Computed values

## tetragonal K2SCl4IBr (space group I4, No. 79)
r²SCAN results
static ε_r: 10

## rhombohedral ZnAgSH (space group R-3m, No. 166), in the NaZnSH lattice
HSE06 results
calculated direct gap E_g,dir: 2.964 eV

## orthorhombic PdBa2O3 (space group Immm, No. 71)
r²SCAN results
highest Gamma-point phonon wavenumber of the calculated cell: 635.1 cm⁻¹

## KB2NbO6 (space group R-3)
r²SCAN results
frequency of the lowest Γ-point optical mode (negative values denote imaginary frequencies): 118.1 cm⁻¹
mean clamped-ion dielectric constant: 3.420
long-wavelength refractive index n_∞ averaged over polarisation directions: 1.849
extraordinary minus ordinary refractive index: -0.323

## monoclinic PdPtBa4 (space group C2/m, No. 12)
optB88-vdW results
V/N: 45 Å³/atom

## cubic AlCuPtTi (space group F-43m, No. 216)
MS2 results
electronic density of states near the Fermi level (within about 0.2 eV): 0.396 states/eV per atom
average v_F: 2.837 10⁵ m/s

## orthorhombic ZnCu2SiS2Se2 (space group Fmm2, No. 42), under biaxial strain of -3% in the (001) plane
r²SCAN results
E_strained − E_unstrained: 11.54 meV atom⁻¹
half-trace of the in-plane stress tensor (compression negative): -3.255 GPa

## hexagonal BiAgEu (space group P63mc, No. 186)
LDA (VWN) results
magnetization M: 2.3 μ_B/atom

## monoclinic Ta2Mo2C3 (space group C2/m, No. 12)
r²SCAN results
frequency of the lowest Γ-point optical mode (negative values denote imaginary frequencies): 124.0 cm⁻¹

## monoclinic Zn2IrSr (space group Cm, No. 8)
r2SCAN+rVV10 results
calculated band gap: 0.0 eV

## Ga5AlP4As2 (space group P3m1), +2% uniaxial strain along [11-20], other dimensions held
HSE06 results
frequency of the lowest Γ-point optical mode (negative values denote imaginary frequencies): 45.38 cm⁻¹

## rhombohedral AuYSTe (space group R-3m, No. 166)
HSE06 results
frequency of the lowest Γ-point optical mode (negative values denote imaginary frequencies): -31.73 cm⁻¹

## trigonal ordered LaInSi1.5Ge0.5 (space group P3m1, No. 156)
PBEsol results
enthalpy of formation: -0.4 eV/atom

## MgTl2Se4 (space group R-3m)
SOGGA11-X results
calculated direct gap E_g,dir: 2.314 eV

## Zr2Pt2Se7Te (space group P3m1), +1.5% uniaxial strain along [1-100]
r2SCAN+D3(BJ) results
unit-cell edge length a: 3.829 Å
c-axis lattice parameter: 22.94 Å
mass density: 7.210 g cm⁻³
mean distance to the closest neighbouring atom: 2.622 Å
d_min(Zr–first shell): 2.689 Å
longest Zr–neighbour distance in the first coordination sphere: 2.712 Å

## Rb4HClBr2 (space group P2/m)
r²SCAN results
remark: doubtful
directional harmonic mean hole mass ⟨1/m_h*⟩⁻¹: 4.985 m0